Q: What does r2SCAN, from the Fermi surface give for RbNi2P2 (space group Cmcm)?
A: The average plasma frequency is 3.17 eV.

Q: What does r2SCAN, from the Fermi surface give for hexagonal B4 Lu1 Ta1 (space group P6/mmm)?
A: The average plasma frequency is 4.70 eV.

Task: estimate the r2SCAN, from the Fermi surface result for orthorhombic Cu2 In3 Pt3 (space group Cmcm).
Answer: average plasma frequency 5.64 eV

Task: estimate the r2SCAN, from the Fermi surface result for RhGe2 (space group Fm-3m).
Answer: average plasma frequency 6.33 eV